Within ωB97X-D3(BJ), an intermediate in the gas-phase formation of PtHCl(CO)2 and GeH3Cl from PtCl2(CO)2 and GeH4 via ligand exchange (S = 0, its only reacting bonds being the original Pt–Cl and the newly formed Pt–H) is found to have a Pt-Cl bond length (bond that breaks during the reaction) of 2.31 Å, a platinum-chlorine bond order from Mayer analysis for the bond that the reaction breaks of 0.72, a Ge-H bond length (bond that breaks during the reaction) of 2.81 Å, a germanium-hydrogen bond order from Mayer analysis for the bond that the reaction breaks of 0.05, a Pt-H bond distance (bond that forms during the reaction) of 1.56 Å and a Mayer bond order for the platinum–hydrogen bond established in the course of the reaction of 0.78.